Computed values

Si3H8 on Ni-terminated delta-Ni2Si(100) (axes b < a < c) by detailed balance with unit sticking on rev-vdW-DF2 (remark: this method missed its lab check on binding energies; an adsorbate has partly split) → log10 of the desorption rate constant in s⁻¹ at 200 °C -18.2, log10 of the desorption rate constant in s⁻¹ at 300 °C -11.7, log10 of the desorption rate constant in s⁻¹ at 400 °C -7.2
Ni(tmeda)Cl2 adsorbed on Ni/Si-terminated NiSi(010) (axes b < a < c), tmeda: tetramethylethylenediamine by detailed balance with unit sticking on r²SCAN+rVV10//rev-vdW-DF2 (remark: the same calculation in rev-vdW-DF2 missed its lab check on binding energies; may be bound too weakly, as this method favours another spin; some starts fell apart, so it may be short-lived) → log10 of the desorption rate constant in s⁻¹ at 200 °C -9.1, log10 of the desorption rate constant in s⁻¹ at 300 °C -4.4, log10 of the desorption rate constant in s⁻¹ at 400 °C -1.2
SiF(CH3)3 adsorbed on the Ir(111) surface by detailed balance with unit sticking on rev-vdW-DF2 (remark: this method missed its lab check on binding energies) → log10 of the desorption rate constant in s⁻¹ at 200 °C 11.1, log10 of the desorption rate constant in s⁻¹ at 300 °C 11.7, log10 of the desorption rate constant in s⁻¹ at 400 °C 12.1
AlH2(N(CH3)2) adsorption on Al-terminated Al3Ta(110) by detailed balance with unit sticking on rev-vdW-DF2 (remark: this method missed its lab check on binding energies) → log10 of the desorption rate constant in s⁻¹ at 200 °C -7.2, log10 of the desorption rate constant in s⁻¹ at 300 °C -2.8, log10 of the desorption rate constant in s⁻¹ at 400 °C 0.3
HN(CH3)2 adsorbed on the Ru(0001) surface by detailed balance with unit sticking on r²SCAN+rVV10//rev-vdW-DF2 (remark: the same calculation in rev-vdW-DF2 missed its lab check on binding energies) → log10 of the desorption rate constant in s⁻¹ at 200 °C 0.7, log10 of the desorption rate constant in s⁻¹ at 300 °C 3.5, log10 of the desorption rate constant in s⁻¹ at 400 °C 5.4
Si-terminated NiSi2(111) slab with adsorbed cyclo[CH(SiCl3)CHCHCHCH] by detailed balance with unit sticking on optB88-vdW//rev-vdW-DF2 (remark: the same calculation in rev-vdW-DF2 missed its lab check on binding energies) → log10 of the desorption rate constant in s⁻¹ at 200 °C 3.0, log10 of the desorption rate constant in s⁻¹ at 300 °C 5.8, log10 of the desorption rate constant in s⁻¹ at 400 °C 7.7
SiCl2F2 on the Si/Ti-terminated C54 TiSi2(131) surface (a < b < c setting) by detailed balance with unit sticking on r²SCAN+rVV10//rev-vdW-DF2 (remark: the same calculation in rev-vdW-DF2 missed its lab check on binding energies) → log10 of the desorption rate constant in s⁻¹ at 200 °C 8.8, log10 of the desorption rate constant in s⁻¹ at 300 °C 10.0, log10 of the desorption rate constant in s⁻¹ at 400 °C 10.9
AlH3 adsorbed on Al-terminated Al3Ti(110) by detailed balance with unit sticking on rev-vdW-DF2 (remark: this method missed its lab check on binding energies) → log10 of the desorption rate constant in s⁻¹ at 200 °C -3.3, log10 of the desorption rate constant in s⁻¹ at 300 °C 0.1, log10 of the desorption rate constant in s⁻¹ at 400 °C 2.5
CH2NH adsorbed on the Co/Si termination of CoSi2(110) by detailed balance with unit sticking on optB88-vdW//rev-vdW-DF2 (remark: the same calculation in rev-vdW-DF2 missed its lab check on binding energies) → log10 of the desorption rate constant in s⁻¹ at 200 °C -3.2, log10 of the desorption rate constant in s⁻¹ at 300 °C 0.3, log10 of the desorption rate constant in s⁻¹ at 400 °C 2.8
SiBr3CH3 adsorbed on Si-terminated hexagonal MoSi2(10-11) by detailed balance with unit sticking on r²SCAN+rVV10//rev-vdW-DF2 (remark: the same calculation in rev-vdW-DF2 missed its lab check on binding energies) → log10 of the desorption rate constant in s⁻¹ at 200 °C 11.5, log10 of the desorption rate constant in s⁻¹ at 300 °C 12.4, log10 of the desorption rate constant in s⁻¹ at 400 °C 12.9
CH3I adsorbed on Si-terminated TaSi2(10-12) by detailed balance with unit sticking on rev-vdW-DF2 (remark: this method missed its lab check on binding energies) → log10 of the desorption rate constant in s⁻¹ at 200 °C 9.4, log10 of the desorption rate constant in s⁻¹ at 300 °C 10.4, log10 of the desorption rate constant in s⁻¹ at 400 °C 11.0
C2H2 adspecies on the Si termination of NbSi2(10-12) by detailed balance with unit sticking on rev-vdW-DF2 (remark: this method missed its lab check on binding energies) → log10 of the desorption rate constant in s⁻¹ at 200 °C -10.6, log10 of the desorption rate constant in s⁻¹ at 300 °C -5.8, log10 of the desorption rate constant in s⁻¹ at 400 °C -2.4